formula  symmetry  theory  result
NaGaOSe  Pmc21  r²SCAN  computed minimum direct band gap 2.88 eV
Ba₂CuMgFe₂F₁₄  C2/c  HSE06  computed minimum direct band gap 5.12 eV
Cs2Cr2UO9(NO3)2  P-1  HSE06  computed minimum direct band gap 3.96 eV; computed energy gap including spin-orbit interaction 3.93 eV; computed E_g^dir (with SOC) 3.93 eV
(CNS₃Br)(AsF₆)  P1̄  HSE06  computed minimum direct band gap 1.57 eV; computed energy gap including spin-orbit interaction 1.44 eV
RbAuZrTe₃  P2₁/m  r2SCAN+rVV10  computed minimum direct band gap 0.26 eV; computed energy gap including spin-orbit interaction 0.07 eV
Nb₄P₂S₂₁  C2  HSE06  computed minimum direct band gap 2.17 eV; computed energy gap including spin-orbit interaction 2.17 eV
bismuth magnesium titanate  P4mm  HSE06  computed minimum direct band gap 3.39 eV; computed energy gap including spin-orbit interaction 2.02 eV; computed E_g^dir (with SOC) 2.93 eV
Ca₂SnTe₃  Immm  HSE06  computed minimum direct band gap 1.62 eV; computed energy gap including spin-orbit interaction 1.49 eV; computed E_g^dir (with SOC) 1.57 eV
Hf₃TiSe₈  R3̄m  HSE06  computed minimum direct band gap 0.69 eV; computed energy gap including spin-orbit interaction 0.48 eV; computed E_g^dir (with SOC) 0.48 eV
LiAg₃Ru₂O₆  C2/m  HSE06  computed minimum direct band gap 1.43 eV
C14H16N6O4  P21  HSE06  computed minimum direct band gap 4.90 eV; computed energy gap including spin-orbit interaction 4.81 eV
Li₂TlYBr₆  R3  HSE06  computed minimum direct band gap 4.72 eV; computed energy gap including spin-orbit interaction 4.34 eV; computed E_g^dir (with SOC) 4.41 eV